- V7Te (Pm-3): r²SCAN shear modulus G 95 GPa, elastic modulus (E) 242 GPa
- La2ThAlC (P4/mmm): PBEsol shear modulus G 44 GPa, elastic modulus (E) 108 GPa